Computed values

DFT-HSE06 run on NiAl2B2 [P4/mbm] (remark: doubtful: it includes the strain energy of another functional's geometry) finished: formation energy from the elements = -0.18 eV atom⁻¹
PET-OMat-S (machine-learned potential) run on Fe7Co2 [P-3m1] finished: formation energy from the elements = -0.03 eV atom⁻¹
PET-MAD-S 1.6 (machine-learned potential) run on Ra2ZnBi2 [Ibam] finished: formation energy from the elements = -0.79 eV atom⁻¹
PET-OMAD-S (machine-learned potential) run on MgRh3In2 [Cmmm] finished: formation energy from the elements = -0.50 eV atom⁻¹